DFT results

Within DFT (PBEsol), Al2LaSiZn (space group I4mm) is found to have a lowest zone-centre optic mode frequency (negative when imaginary) of 115.6 cm⁻¹, a basal-plane resistivity due to electron-phonon scattering at 300 K of 24.37 μΩ cm, a 300 K lattice-scattering resistivity along c of 15.53 μΩ cm, a λ of 0.456 and a conduction-electron mean free path at 300 K of 6.653 nm. Within MACE-MPA-0 (machine-learned potential), YbPdCu4 (space group F-43m) is found to have a lowest zone-centre optic mode frequency (negative when imaginary) of 72.33 cm⁻¹.